DFT results

Nb5B6 in Cmmm, orthorhombic, a < b setting by r²SCAN (remark: not checked against measurements) -> Nb-s fraction of the projected DOS at the Fermi energy 1 %, percentage Nb p character of the projected density of states at the Fermi level 1 %, Nb-d fraction of the projected DOS at the Fermi energy 85 %, B-s fraction of the projected DOS at the Fermi energy 1 %, percentage B p character of the projected density of states at the Fermi level 13 %